Computed values

V5CN4 (space group Amm2)
functional: DFT (PBE)
atomic volume: 8.7 A^3/atom

BaSc2ZrSe6 (space group R-3)
functional: r2SCAN+rVV10
atomic volume: 30.1 A^3/atom

K₃Ac₂Te₄I (space group No. 11)
functional: r2SCAN+rVV10
atomic volume: 48.6 A^3/atom

Ru₃O₅F (space group No. 31)
functional: DFT (PBE)
atomic volume: 10.9 A^3/atom